Formula  Space group  Case  Theory  Remark  Result
Si  Fd-3m  cleavage along the (211) plane, a cut that shares one atomic plane's atoms between the two sides  r²SCAN  this cut was chosen for its relaxed work, and a flat one may break fewer bonds  dangling-bond density of the as-cut surface 11.0 per nm²
Ni1 Si1  Pnma  cleavage along the (010) plane, MnP-type structure, axes b < a < c, cut between atomic planes 1.67 Å apart, with Ni and Si outermost on both sides  r²SCAN  -  dangling-bond density of the as-cut surface 42.2 per nm²; elastic stiffness C′_33 (x′_3 along the plane normal) 242 GPa
Ge1 Te1  R3m  cleavage along the (11-20) plane, polar rhombohedral structure, cut between atomic planes 2.09 Å apart, with Ge and Te outermost on both sides  r²SCAN  -  dangling-bond density of the as-cut surface 15.0 per nm²; elastic stiffness C′_33 (x′_3 along the plane normal) 92 GPa
Mg1 O1  Fm-3m  cleavage along the (211) plane, cut between atomic planes 0.86 Å apart, with Mg and O outermost on both sides  r²SCAN  -  dangling-bond density of the as-cut surface 37.1 per nm²; elastic stiffness C′_33 (x′_3 along the plane normal) 367 GPa
Al1 Ni1  Pm-3m  cleavage along the (111) plane, cut between atomic planes 0.83 Å apart, with Ni outermost on one side and Al on the other  r²SCAN  -  dangling-bond density of the as-cut surface 84.7 per nm²; elastic stiffness C′_33 (x′_3 along the plane normal) 355 GPa
Ti  P63/mmc  cleavage on the (0001) plane, cut between atomic planes 2.32 Å apart  r²SCAN  in r2SCAN the structure is unstable, or nearly so, even before it's strained  dangling-bond density of the as-cut surface 40.2 per nm²; elastic stiffness C′_33 (x′_3 along the plane normal) 198 GPa